SnCdSe₂, isolated sheet, +3% uniaxial strain along the shortest lattice vector, other dimensions fixed | GGA-PBEsol | electron effective mass: 0.32 m₀
wurtzite Si₀.₅Ge₀.₅ | r²SCAN | electron effective mass: 0.28 m₀
NaInI₂O₆ (Pc, monoclinic), -1.5% (001) biaxial strain | GGA-PBEsol (remark: doubtful) | electron effective mass: 0.87 m₀
tin(IV) fluoride (I4/mmm, tetragonal) | DFT-LDA | electron effective mass: 0.54 m₀
CdZn2S2Se (P3m1), +1.2% biaxial strain in the (0001) plane | GGA-PBEsol | electron effective mass: 0.11 m₀
Sn₂GeSi₃N₈ (Pm, monoclinic), +2.25% (001) biaxial strain | GGA-PBEsol | electron effective mass: 0.30 m₀
InGaAl₂O₆ (R3, rhombohedral) | DFT-LDA | electron effective mass: 0.28 m₀
hafnium germanate (I-4m2, tetragonal), cell parameters taken from HfTiO₄ | GGA-PBE | electron effective mass: 0.51 m₀
AlSiGeTaO₈ (I-4m2, tetragonal), -0.5% (001) biaxial strain | DFT-LDA | electron effective mass: 0.91 m₀
scandium aluminate (Cm, monoclinic), uniaxially strained by -3.6% along [001] | GGA-PBE | electron effective mass: 0.85 m₀
BaSrSnTiO6 (Pmmm) | GGA-PBEsol | electron effective mass: 0.40 m₀
Y₃Sc₂InN₆ (P3m1, trigonal) | GGA-PBE | electron effective mass: 0.35 m₀
PbCdS₂ (P3m1, trigonal), under an applied pressure of 4 GPa | GLLB-SC | electron effective mass: 0.44 m₀
In3Ga2AlN6 (P3m1), +3% shear strain between [11-20] and [1-100] | GGA-PBEsol (remark: doubtful: the differences between the cells may be largely numerical noise or rounding) | electron effective mass: 0.08 m₀
B2CS (R3m), at 4.5 GPa | GGA-PBEsol | electron effective mass: 0.36 m₀
ordered Hf₀.₆Zr₀.₄S₂, isolated sheet | r²SCAN (remark: doubtful) | electron effective mass: 0.54 m₀
half-Heusler lithium zinc phosphide | GGA-PBEsol (remark: doubtful: the result may have an error that comes from the set-up or the analysis) | electron effective mass: 0.31 m₀
In₂VPO₈ (Amm2, orthorhombic), +2.4% (001) biaxial strain | r²SCAN | electron effective mass: 0.61 m₀
CSi3O8 (C2) | GGA-PBEsol | electron effective mass: 0.52 m₀
InGaO3 (R3c), +3% biaxial strain in the (11-20) plane | PW91 | electron effective mass: 0.14 m₀
SrTiN₂ (P4/nmm, tetragonal) | r²SCAN (remark: doubtful) | electron effective mass: 0.29 m₀
ScIn2AlN4 (P3m1) | DFT-LDA | electron effective mass: 0.19 m₀
LaScGa₂O₆ (I-42m, tetragonal) | GGA-PBEsol | electron effective mass: 1.62 m₀
Al₅P₂As₂Sb (I-4m2, tetragonal) | DFT-LDA (remark: doubtful) | electron effective mass: 0.42 m₀
K2AuAs (Cmcm), +1% biaxial strain in the (001) plane | GGA-PBE | electron effective mass: 0.28 m₀
BaCaTi₂O₆ (Amm2, orthorhombic), cell parameters taken from BaSrTi₂O₆ | r²SCAN | electron effective mass: 0.76 m₀
Pb₂HfTiO₆ (P4mm, tetragonal) | GGA-PBEsol (remark: doubtful) | electron effective mass: 0.96 m₀
Rb₂Au₂I₅Cl (Cm, monoclinic), -1% (100) biaxial strain | r²SCAN (remark: doubtful: the result may have an error that comes from the set-up or the analysis) | electron effective mass: 0.21 m₀
CaPbSn₂O₆ (Amm2, orthorhombic), under an applied pressure of 2 GPa | GGA-PBE | electron effective mass: 0.53 m₀
BST50 (Amm2, orthorhombic), strained +2.4% in shear between [010] and [001] | GGA-PBE | electron effective mass: 0.74 m₀
BePbF₄ (Pnma, orthorhombic) | LAK | electron effective mass: 0.78 m₀
MgZr₂O₅ (Cmcm, orthorhombic), under an applied pressure of 5 GPa | BLYP | electron effective mass: 1.49 m₀